Calculated properties

TiSi [Pnma], N trapped at a vacancy of Si, N next to 5 Ti by r2SCAN (remark: not checked against measurements) => binding energy of interstitial N to the vacancy (positive if they attract, without zero-point energy) 2.67 eV, binding energy of interstitial N to the vacancy (positive if they attract, with zero-point energy) 2.67 eV
4H-SiC, complex formed by fluorine incorporated on the carbon sublattice and fluorine in an interstitial position (F(C)–F(i)), 4H polytype, charge +2, on the C site with 4 Si at 1.89 Å, atom: Si with 1 F at 1.80 Å and 3 C at 1.82 to 1.85 Å, 1.8 Å from the defect by r2SCAN => Bader charge of Si (ground state) 2.80 e, change in the Bader charge of Si (from the perfect crystal) 0.06 e
aqueous cleavage of the Si-O bond of Si(CH2SiH3)(OH)2-OSiH3 (a cluster model of a low-k film or a silane's monolayer) by F⁻, associative attack at 1 molar etchant, with 3 more water molecules included explicitly by LC-ωPBE-D3(BJ)/SMD//B3LYP-D4 (remark: this method missed its lab check) => Gibbs energy of the reactant complex relative to the separated reactants (25 °C) 24.6 kJ/mol, Gibbs energy of the first transition state relative to the separated reactants (Si-F forms, 25 °C) 55.7 kJ/mol, Gibbs energy of the intermediate relative to the separated reactants (adduct, 25 °C) 49.9 kJ/mol, Gibbs energy of the second transition state relative to the separated reactants (Si-O breaks, 25 °C) 75.9 kJ/mol, Gibbs energy of the product complex relative to the separated reactants (25 °C) 47.8 kJ/mol
N-adatom 2×2 surface of GaN(0001), covered with H, reaction Al(CH3)3(g) + H* → Al(CH3)2* + CH4(g) (exchange with a surface group; the molecule's C atom bonds to the surface group's H atom, and the rest of the molecule stays on the surface) at a surface N adatom, periodic surface cell, 1.05 nm² by rev-vdW-DF2//r²SCAN+rVV10 (remark: not checked against measurements) => adsorption energy before reaction (negative if bound) -0.80 eV, reaction energy (from the separated reactants to the separated products) -1.21 eV, reaction energy (from the separated reactants to the adsorbed products, before desorption) -1.43 eV, desorption energy of the gaseous product 0.21 eV
CoSi [P213], Ar on Si's site by r²SCAN + defect scattering theory (remark: not checked against measurements; only the initial slope, as a whole at.% may add far less; it's magnetic in only some functionals) => residual resistivity in the dilute limit 1560 μΩ cm per at.%
β-Si3N4, silver incorporated on the silicon sublattice (AgSi) by r²SCAN with HSE06 band edges => highest stable charge 1 e, lowest stable charge -3 e
hydrogen-terminated germanium (100)-(2×1) with one hydrogen atom at each end of every dimer, band of the rock of CH3 bonded to N (mixed with the N-C stretch of CH2 bonded to C and N; the higher in wavenumber of 2 such; 3 modes per cell) at the reacting site after the step Ge-H* + Hf(NEtMe)4 → Ge-Hf(NEtMe)3* + HNEtMe, supercell cross-section 1.3 nm² by r²SCAN+rVV10 (remark: the product may have lower forms) => share of the named motion in the band 31 %
interstitial H near the a-Al2O3/a-InGa3Zn2O8 interface, on the a-InGa3Zn2O8 side, 3.0 Å from interface 2, bonds: 1 O at charge +1, 1 Ga and 1 In at charge -1 by HISS (remark: one site in one model; shallow levels aren't counted; its depth differs with its charge) => stable charge across the gap of amorphous InGa3Zn2O8 1 e
hydroxylated α-Al2O3(0001) surface with 15.3 bridging OH groups per nm², band of the bend of OH bonded to two Al (the 3rd highest in wavenumber of 3 such; one mode per cell) at the reacting site before the step O-H* + SiMe3(NMe2) → O-SiMe3* + HNMe2, supercell cross-section 1.4 nm² by r²SCAN+rVV10 (remark: not checked against measurements; less sure, as it couples to atoms that were held) => infrared intensity (per cell, field normal to the surface) 3.8 km/mol
adsorbed nickel cluster of 3 atoms on single-layer MoSe2, before reaction with the surface by r²SCAN+rVV10 (remark: this method missed its lab check; rests on an intact structure that is metastable against reacting with the surface) => energy of the heaped or upright form less the flat-lying form 0.47 eV
TiSi2 [Cmcm, no. 63], H trapped at a vacancy of Ti, H coordination: 2 Si + 2 Ti by r2SCAN => vibrational energy ħω of H in the fixed host (lowest of three modes) 89 meV, vibrational energy ħω of H in the fixed host (middle of three modes) 101 meV, vibrational energy ħω of H in the fixed host (highest of three modes) 140 meV
bare Rh(111), Co atom (in C2CoNO3; bonded to N and 2 C, and to 3 Rh of the surface) of reacted Co(CO)3(NO) (split into C2CoNO3 (on Rh) and CO (on Rh)), coverage 1.01 per nm² by RPBE ΔSCF on r²SCAN+rVV10 geometries (remark: its lab check passed, but had no case like this; its calibration, in a metal, may not carry over; other products may be lower; less sure for a transition metal in a compound) => core-level Co 2p3/2 binding energy (from the Fermi level, calibrated to one measured line) 779.08 eV